DFT results

According to hybrid DFT (HSE06), K2NiAs2 (Cmcm) has a theoretical Eg^dir of 1.41 eV. At the r2SCAN+D4 level, ThBi2O4Cl2 (No. 139) shows a ρ of 8.35 g/cm3 and a formation energy ΔEcp relative to the most competing phases of 36 meV per atom. According to r2SCAN+D4, GeS (No. 29) has a magnetic moment of 0.00 Bohr magnetons per atom. At the VASP (PBEsol with hybrid band edges) level, CuBr with 30% CuI, doped with 10^16 cm⁻³ Li, grown at 100 °C with anion share 0.7 shows a log10 p (cm^-3) of 16.96, an acceptor ionisation energy of 0.212 eV, a log10 of the compensating charge density in e/cm³ of 16.67 and a dopant supersaturation of -0.412 eV. According to DFT (r2SCAN), the (10-11) Be2Hf surface (No. 191) has an E_surf of 2.10 J m⁻². At the r2SCAN+rVV10 level, AlScZn3O6 (No. 160) shows a ΔEf of -2.55 eV atom⁻¹. According to our DFT code (r2SCAN), WS2, doped with 10^20.35 cm⁻³ Ta, grown at 700 °C with anion share 0.6 (remark: an upper limit) has a log10 of the compensating charge density in e/cm³ of 12. According to DFT (r2SCAN), LaN (No. 107) has a ρ of 6.75 g/cm3, a formation energy ΔEcp relative to the most competing phases of -201 meV per atom and an atomization energy per atom of 5.89 eV atom⁻¹. As measured, LaN (Fm-3m) has a density of 6.85 g/cm³ and a cohesive energy of 1205 kJ/mol (heats of formation). According to DFT (r2SCAN), CsPO3 (Pnma) has a mean atomic volume of 19.8 Å³/atom. According to DFT (r2SCAN), NbMg2Ac3O9 (No. 165) has a magnetic moment of 0.00 Bohr magnetons per atom. At the DFT (r2SCAN) level, YB3O6 (No. 72) shows a ρ of 3.69 g/cm3, a formation energy ΔEcp relative to the most competing phases of 0 meV per atom and an atomization energy per atom of 6.94 eV atom⁻¹. According to DFT (r2SCAN), ThY3N4 (No. 221) has a magnetic moment of 0.00 Bohr magnetons per atom.